Computed values

Within DFT-LDA, the CdHg2SeTe2(100) surface [Cmc21] (13.5 Å thick film) is found to have a theoretical smallest direct gap of 0.644 eV.

NdBiSbO4I [I4/mmm] was studied in PBEsol+SOC, where its density of states within about 0.4 eV of the Fermi level equals 0.613 states/eV per atom, its largest spin moment on one atom equals 2.761 μB and its largest orbital moment on one atom, in size equals 1.842 μB.

the iridium monoboride(100) surface [Cmcm] (4.0 Å thick film) was studied in r2SCAN meta-GGA, where its mean distance to the nearest neighbour equals 2.064 Å, its distance between the film's outermost nuclei equals 1.934 Å and its shortest distance between two atoms equals 2.064 Å.

Within r2SCAN meta-GGA, the v_{N}[0] defect (next to 2 Al, 1 Ga and 1 In) in ordered In0.125Ga0.25Al0.625N [P-4m2] (32-atom simulation cell) is found to have a net spin moment of the cell of 1 μB and a largest spin moment on one atom of 0.055 μB.

Within r2SCAN meta-GGA, the Zr_{i}[0] defect in ordered Hf0.75Zr0.25O2 [Pmm2] (24-atom simulation cell) is found to have a largest shift of a host atom of 0.191 Å.

A 2D form of MgSnSi2O6 [R3] (3-layer-thick film) was studied in r²SCAN+rVV10 (remark: doubtful), where its hole mass (harmonic mean over directions) equals 8.468 m_e.

The Mo_{Pd} defect (site 1 of 2) in D022 TaPd3 [I4/mmm] (1 out of 27) was studied in SevenNet-l3i5 (machine-learned potential), where its substitution energy equals 1.1 eV.

ordered SnS0.25Se1.75 [Cm] was studied in r²SCAN+D3(BJ), where its volume equals 26 Å³/atom.

Within r2SCAN meta-GGA, the (001) surface of UB12 [Fm-3m] (3.7 Å film) is found to have a work function of 5.0 eV. In the lab, UB12 (Fm-3m) shows a work function of 2.96 eV (298 K).

AgCrTe2 [R-3m] was studied in GGA-PBEsol (remark: without LO-TO splitting), where its highest zone-center phonon frequency equals 252 cm-1.

Within r2SCAN meta-GGA, the IrCo3Ni2(11-20) surface [P3m1] (3.8 Å thick film) is found to have a work function of 4.5 eV.

Zr3HfTi2Pd6 [Cmmm] was studied in GGA-PBEsol, where its formation energy equals -0.6 eV/atom.

Within HSE06 hybrid DFT, the Co8N(111) surface [Fm-3m] (12.3 Å thick film) (remark: doubtful: it includes the strain energy of another functional's geometry) is found to have a surface energy of 1.7 J/m2.

ordered Cs0.5Rb1.5TlCl5 [Pmm2] was studied in optB88-vdW (remark: doubtful: it includes the strain energy of another functional's geometry), where its formation energy equals -1.7 eV/atom.

The (11-20) surface of CaLaPTe [R3m] (19.5 Å film) was studied in HSE12 (remark: doubtful: it includes the strain energy of another functional's geometry), where its surface energy equals 0.9 J/m2.

Within GGA-PBEsol, the Ge_{Al} defect in Heusler TiCu2Al (1 out of 8) is found to have a density of states within about 0.4 eV of the Fermi level of 0.489 states/eV per atom.